Calculated properties

single indium vacancy near the interface of fully strained In0.5Ga0.5As on (001)-oriented InP, distance into InP from interface 1: 0.8 Å, first coordination shell of 2 As and 2 P by hybrid DFT (HSE06) (remark: one site in one model; one charge is only metastable; this method missed its lab check) => vertical CTL from q = -2 to q = -3 with respect to the In0.5Ga0.5As VBM 0.78 eV, relaxation energy after the vertical transition from charge -2 to -3 0.17 eV, vertical CTL from q = -3 to q = -2 with respect to the In0.5Ga0.5As VBM 0.46 eV, relaxation energy after the vertical transition from charge -3 to -2 0.15 eV, mass-weighted displacement ΔQ between charge states -2 and -3 3.0 amu^½ Å